Computed values

MnSc2HfSe6 in P-31m | r²SCAN+rVV10 | ΔHf: -1.6 eV atom⁻¹
TaFe3 in R-3m | r²SCAN | ρ: 11.09 g cm⁻³ | energy relative to the most stable decomposition products: 74 meV per atom | cohesive energy of the solid: 5.48 eV atom⁻¹ | electronic DOS g(EF): 0.64 per eV per atom
KSr5Ru3Ta2O18 in R3 | r²SCAN | magnetization M: 0.0 Bohr magnetons per atom
GeNbO in Cmcm | r²SCAN | magnetization M: 0.0 Bohr magnetons per atom
Mn2Ni3Ga in C2/m | OFR2 | magnetization M: 0.0 Bohr magnetons per atom
cryolite-type Na3CuF6 in P21/c | r²SCAN (remark: the magnetic order is undecided) | magnetization M: 0.2 Bohr magnetons per atom
YMnTe3 in P-1 | r²SCAN+rVV10 | magnetization M: 0.0 Bohr magnetons per atom
Nb4VTe4 in Cm | r²SCAN | magnetization M: 0.0 Bohr magnetons per atom
BaSrHfFePN2H in Pmmn | r²SCAN | atomic volume: 17 A^3/atom
Mg3Fe9O15N in R3m | HSE | calculated bandgap energy: 1.9 eV
Ni10Co7Fe6Si7O40 in Pm | r²SCAN (remark: the magnetic order is undecided) | magnetization M: 0.0 Bohr magnetons per atom
SrHf2CoP4 in C2/m | r²SCAN | ρ: 6.68 g cm⁻³ | energy relative to the most stable decomposition products: 122 meV per atom | cohesive energy of the solid: 5.17 eV atom⁻¹ | electronic DOS g(EF): 0.40 per eV per atom